At the HISS level, H interstitial near the amorphous Al2O3/amorphous SiO2 interface (0.3 Å from interface 2 in a-SiO2, bonded to 1 O for q = +1 and to 1 Al for q = -1) (remark: one site in one model; its depth differs with its charge; the same calculation in HSE06 missed its lab check) shows a transition level above valence band of amorphous Al2O3 (+1/-1) of 4.57 eV.